Calculated properties

gas-phase dissociation InH(NMe2)2 → InH(NMe2) + NMe2 by r2SCAN-D4//ωB97X-D3(BJ) (remark: not checked against measurements) -> bond dissociation energy at 0 K 2.18 eV
Cl-passivated Si(111), reaction GeCl2(g) + Cl* → GeCl3* (insertion in a surface bond) at a surface Si atom, 1.15 nm² cell by r2SCAN+rVV10 -> zero-point correction to the activation barrier (from the adsorbed state) 0.01 eV, zero-point correction to the transition-state energy (relative to the separated reactants) 0.01 eV, zero-point correction to the adsorption energy before reaction 0.01 eV, zero-point correction to the reaction energy (from the separated reactants to the product) 0.04 eV
amorphous mixed oxide of indium, gallium and zinc in the atomic proportions 1:4:1, O atom (bonded to 1 In and 2 Ga at 1.89 to 2.18 Å), defect-free, quenched sample 1 by DFT (r2SCAN) (remark: such values missed their lab check; a learned potential made the glass) -> quadrupole coupling C_Q of ¹⁷O 3.84 MHz, field-gradient asymmetry η 0.54
isolated Be⁰–Fe⁰ atom pair, lowest electronic state found, classical scattering by the repulsive part of the potential, by centre-of-mass energy by scalar-relativistic r2SCAN (remark: not checked against measurements) -> momentum-transfer cross section (at 100 eV) 1.63 Å², momentum-transfer cross section (at 300 eV) 0.878 Å², momentum-transfer cross section (at 1000 eV) 0.366 Å², momentum-transfer cross section (at 3000 eV) 0.145 Å²
gas-phase dissociative electron attachment e⁻ + ZnMe(CH2tBu) → Zn(CH2tBu) + CH3⁻ by r2SCAN-D4//ωB97X-D3(BJ) (remark: not checked against measurements) -> thermochemical threshold energy at 0 K 3.01 eV
β-Si3N4(0001) with 6.0 NH2 and 6.0 NH per nm², etch step (*N)2(*NH)Sn(NH2) + HF(g) + H2O(g) → (*N)2(*NH)SnF + H2O(g) + NH3(g) (HF replacing NH2, with H2O as the proton's relay; Sn in place of the reacting Si atom), 1.50 nm² cell by transition-state theory on RPBE//r2SCAN+rVV10 (remark: r2SCAN+rVV10 missed its lab check on barriers; the products lie above the transition state) -> log10 of the rate constant of crossing the barrier in s⁻¹ (from an intermediate, 25 °C) 6.5, log10 of the rate constant of crossing the barrier in s⁻¹ (from an intermediate, 250 °C) 9.1, log10 of the rate constant of crossing the barrier in s⁻¹ (from an intermediate, 600 °C) 10.5
a single Cl adatom on Pt(111) by r2SCAN+rVV10 (remark: not checked against measurements; the program warned about an electronic state) -> adsorption energy from the free atom (negative if bound) -2.995 eV
a-InGaZnO4, Zn atom (bonded to 4 O at 1.90 to 2.01 Å), defect-free, quenched sample 6 by DFT (r2SCAN) (remark: such values missed their lab check; a learned potential made the glass) -> quadrupole coupling C_Q of ⁶⁷Zn -20.4 MHz, field-gradient asymmetry η 0.72
amorphous SiO2 with 4.1×10¹⁴ OH/cm², MoF6 adsorbed on a full inhibitor layer of acetic acid (bound by AcOH + OH* → C2H3O2* + H2O; 3.4 per nm²), less one molecule per cell,, 1.45 nm² cell by rev-vdW-DF2//r2SCAN+rVV10 (remark: not checked against measurements; one patch of a glass that a learned potential made; the slab has a lower form) -> molecular adsorption energy (negative if bound) -0.09 eV
amorphous Al2O3 with 7.2×10¹⁴ OH/cm², reaction Ru(tmm)(CO)3 → Ru(tmm)(CO)2* + CO (Ru(tmm)(CO)3 = tricarbonyl(trimethylenemethane)ruthenium) at a full inhibitor layer of ethanol (bound by EtOH + OH* → C2H5O* + H2O; 5.4 per nm²), 1.11 nm² cell, gas at 10 Pa by transition-state theory on optB88-vdW//r2SCAN+rVV10 (remark: not checked against measurements; from a constrained structure, not a true saddle; one patch of a glass that a learned potential made; the slab has a lower form; with estimated vibrations) -> log10 of the rate constant of the reaction from the adsorbed state in s⁻¹ (250 °C) -34.9
one H substituting for O in amorphous In2O3, mean over sites by HISS + transition-state theory with r2SCAN prefactors (remark: a learned potential made the glass; not checked against measurements; in r2SCAN it would probably ionise first at some sites) -> log10 of the lowest-barrier hop's rate per second (charge +1, from H on metal to a hydroxyl, at 100 °C) -5.3, log10 of the lowest-barrier hop's rate per second (charge +1, from H on metal to a hydroxyl, at 250 °C) -0.1, log10 of the lowest-barrier hop's rate per second (charge +1, from H on metal to a hydroxyl, at 400 °C) 2.9
reaction Ti(C6H6)2* → Ti(cyclo[CCHCHCHCHCH])(C6H6)* + H* on Al-terminated Al3Ti(110) by optB88-vdW//rev-vdW-DF2 (remark: this method puts whole depositions too far uphill) -> reaction energy (each species adsorbed separately) -0.37 eV
H at an O vacancy site in amorphous In Ga oxide with In and Ga in the atomic ratio 1:1, charge -1, with H bonded to In at 1.83 Å, In at 2.01 Å, and 2.33 Å from the nearest O by DFT (r2SCAN) (remark: a learned potential made the glass; this method's wavenumbers just missed their lab check) -> highest harmonic wavenumber of H 1464 cm-1, Bader charge of H -0.46 e
clean (001) surface of C54-TiSi2, reaction HfCl4 → HfCl3* + Cl* at a full inhibitor layer of ethanol (bound by EtOH → C2H5O* + H*; 5.1 per nm²), less one molecule per cell,, 1.57 nm² cell by optB88-vdW//r2SCAN+rVV10 (remark: not checked against measurements; the inhibitors move aside, over an unknown barrier; the slab has a lower form) -> reaction energy (from the separated reactants to the adsorbed products) -1.08 eV
aqueous [Cu(C5H7O2)(H2O)4]⁺, octahedral, doublet, ligand bound by 2 carbonyl O; ligand, in any protonation state: acetylacetonate by B3LYP-D4/C-PCM with no outer waters -> O-H bond length of the most positive H 0.972 Å, zero-point energy 544.1 kJ/mol, coordination number of Cu 6
Mo growth on Mo(110) by thermal ALD with sequential exposures to MoBr4 and AlH3(N(CH3)3), doses: 10 Pa for 2 s then 100 Pa for 10 s, with 5 s purges by a mean-field microkinetic model on RPBE//rev-vdW-DF2 (worse than guessing on published processes) (remark: this model missed its lab check; some by-products' volatility is assumed; saturation is unsure, as dense layers rebuild the surface; the cycles deposit an excess of the co-reactant's metal, off the film's composition, with solid Mo2C favoured; the co-reactant alone keeps depositing its own metal) -> net Mo growth per cycle (300 °C) 24 atoms/nm², net Mo growth per cycle (400 °C) 22 atoms/nm²